Computed values

Calculations on a Cl atom (bonded to 3 Mo of the surface) of reacted TaCl5 (split into Cl4Ta (on Mo and O) and Cl (on Mo)) on Mo(110) with half a monolayer of O adsorbed at three-fold hollows in a (2×1) pattern (coverage 0.89 per nm²) with RPBE ΔSCF on r2SCAN+rVV10 geometries (remark: not checked against measurements; other products may be lower) yield a Cl 2p3/2 CLS w.r.t. site-averaged Ta-bound Cl in TaCl5(g) (adsorbate-free surface WF added) of -2.01 eV.
Calculations on gaseous W(OMe)2 (name: dimethoxotungsten) with CCSD(T)//ωB97X-D3(BJ) (remark: not checked against measurements; a ground state's spin is unsure) yield an IP_vert of 6.57 eV and an adiabatic ionization energy (AIE) of 6.52 eV.
Calculations on Cl at the Σ9 (221)[1-10] symmetric tilt grain boundary in fcc Rh (substituting on the most compressed Rh site, one solute atom per 0.87 nm²) with r²SCAN (remark: this method missed its lab check) yield an impurity segregation energy with respect to the substitutional position in bulk Rh (negative = attractive) of -0.14 eV.
Calculations on Si–C bond cleavage in the SiC or SiCO cluster model SiF3-CH2SiH3 by OH⁻ in aqueous solution (3 further explicit waters, etchant at 1 mol/L, associative path) with PBE0-D3(BJ)/SMD//B3LYP-D4 (remark: this method missed its lab check) yield a Gibbs energy change ΔG for forming the prereaction complex from the separated reactants at 25 °C of 31.3 kJ/mol, a ΔGIM relative to the sum of the isolated reactants (adduct intermediate, T = 25 °C) of -48.3 kJ/mol, a Gibbs energy of the second transition state relative to the separated reactants (Si-O forms, Si-C breaks and H transfer, 25 °C) of 85.0 kJ/mol and a ΔG of the product complex vs. separated reactants (25 °C) of -132.0 kJ/mol.
With r2SCAN-D4/SMD//B3LYP-D4, we obtain for Ge–Ge bond oxidation in GeH2(GeH3)-GeH3 (a germanium cluster model) by H2O2 in aqueous solution (3 further explicit waters, etchant at 1 mol/L, one-step oxidation) (remark: this method missed its lab check; B3LYP-D4 and ωB97M-V disagree, so the saddle may be misplaced; ωB97M-V's barriers for Ge and SiGe are far above those from measured etch rates) a largest free energy barrier at 25 °C measured from the reactants or any preceding minimum of 108.3 kJ/mol and a log10 of the per-bond transition state theory rate in s⁻¹ at 25 °C in 1 M etchant of -6.2.
With LC-ωPBE-D3(BJ)/SMD//B3LYP-D4, we obtain for the splitting of the Si–N linkage of Si(OSiH3)2(OH)-NHSiH3 (a molecular model of silicon oxynitride) by the F⁻ anion in aqueous media (3 further explicit waters, etchant at 1 mol/L, associative path) (remark: this method missed its lab check; in ωB97M-V/SMD it lies below a neighboring minimum, so is no barrier from that side) a fourth transition-state free energy with respect to infinitely separated reactants (silicon–nitrogen bond cleavage, 25 °C) of 45.8 kJ/mol.
Calculations on the Nb + Rh system (two neutral atoms in free space) (lowest electronic state found, the interaction energy over the bare nuclei's repulsion) with scalar-relativistic r2SCAN (remark: not checked against measurements) yield a screening function at an interatomic distance of 1.3 Å of 0.00181, a screening function at an interatomic distance of 1.4 Å of 0.00106, a screening function at an interatomic distance of 1.5 Å of 0.000541, a screening function at an interatomic distance of 1.6 Å of 0.000196, a screening function at an interatomic distance of 1.8 Å of -0.000173 and a screening function at an interatomic distance of 2 Å of -0.000303.
Calculations on [TiF(H2O)5]²⁺(aq) (octahedral, doublet) with B3LYP-D4/C-PCM with no outer waters yield a Ti-F distance of 1.812 Å, a shortest titanium–water bond length of 2.083 Å and a maximum Ti–O(water) bond length of 2.166 Å.
Calculations on the reaction [C5H7O2]* + HfCp(NMe2)3 → NMe2* + [C5H7O2]Hf(C5H5)(NMe2)2* (HfCp(NMe2)3 = (cyclopentadienyl)tris(dimethylamido)hafnium) at a full inhibitor layer of acetylacetone (enol) (bound by Hacac + OH* → C5H7O2* + H2O; 3.3 per nm²), less one molecule per cell, on a-HfO2 with an OH site density of 6.7 sites/nm² (1.19 nm² cell, gas at 10 Pa) with transition-state theory on optB88-vdW//r2SCAN+rVV10 (remark: not checked against measurements; a higher saddle may lie on the way; from a constrained structure, not a true saddle; one patch of a glass that a learned potential made; with estimated vibrations) yield a log10 of the surface reaction rate constant relative to the adsorbed state, k in s⁻¹, T = 250 °C of -14.5.
With r²SCAN, we obtain for an O atom (bonded to 2 In, 1 Ga and 1 Zn; 3.55 Å from the defect) at interstitial H (charge +1; as a hydroxyl; nearest metals Zn at 2.5 Å, In at 2.8 Å, In at 2.8 Å, Ga at 3.0 Å and In at 3.1 Å) in amorphous InGaZnO4 quenched at 270 K/ps (remark: such values missed their lab check; a learned potential made the glass) a C_Q(¹⁷O) of 3.33 MHz and an asymmetry parameter of the nuclear quadrupole interaction of 0.39.
With optB88-vdW on rev-vdW-DF2 geometries, we obtain for an ordered monolayer of the thiol C12H23F3S (R-SH → RS* + H*, R = 12,12,12-trifluorododecyl, H* on a surface anion) on adsorbate-free anatase TiO2(101) (3.88 molecules per nm², 3 per cell) (remark: this kind of calculation missed its lab check; such changes were mostly too negative; protons moved, so the layer isn't quite the equation's product) a work function change upon coating (vacuum level shift, no band bending) of 0.28 eV.
With rev-vdW-DF2, we obtain for the reaction Co(CO)* → Co* + CO* on Si-terminated CoSi2(111) precovered with 2.7 Co per nm² (1.12 nm² cell) (remark: this method missed its lab check on clean surfaces' barriers; the program warned about an electronic state; only an estimate, as no saddle converged) a reverse barrier height, Eb,rev, from products at infinite separation on the surface of 1.07 eV.
With optB88-vdW//r2SCAN+rVV10, we obtain for the reaction phenol → C6H5O* + H* (by C-H scission) on bare Cu(111) surface (0.88 nm² cell) (remark: not checked against measurements) a final-state energy with products adsorbed, relative to reactants at infinite separation of 0.17 eV.
Calculations on an isolated pair of neutral Mo and Ba atoms (lowest electronic state found, spin-unrestricted) with scalar-relativistic ωB97M-V (remark: unlike r2SCAN's) yield a net unpaired electron count at an internuclear distance of 0.5 Å of 0.00, a net unpaired electron count at an internuclear distance of 1.2 Å of 0.00, a net unpaired electron count at an internuclear distance of 1.5 Å of 2, a net unpaired electron count at an internuclear distance of 1.6 Å of 2, a net unpaired electron count at an internuclear distance of 1.8 Å of 2 and a net unpaired electron count at an internuclear distance of 2 Å of 2.
Calculations on the reaction Ru(tmm)(CO)3 → Ru(tmm)(CO)2* + CO (Ru(tmm)(CO)3 = tricarbonyl(trimethylenemethane)ruthenium) on amorphous Si2N2O surface terminated with 1.7 NH2, 3.4 OH and 3.4 NH groups per nm² (1.18 nm² cell) with rev-vdW-DF2//r2SCAN+rVV10 (remark: r2SCAN+rVV10 missed its lab check on barriers; its edge-sharing tetrahedra may be unusually reactive; one patch of a glass that a learned potential made; the slab has a lower form) yield an activation energy Ea referenced to the adsorbed state of 1.67 eV and a TS energy relative to separated reactants of 1.04 eV.
With ωB97M-V//ωB97X-D3(BJ), we obtain for the gas-phase dissociation Co(CO)(NO)(CNMe)⁻ → Co(NO)(CNMe)⁻ + CO (CNMe: methyl isocyanide) (remark: not checked against measurements; the double hybrid and the other functionals disagree; spin-contaminated) a dissociation energy at 0 K of 1.18 eV.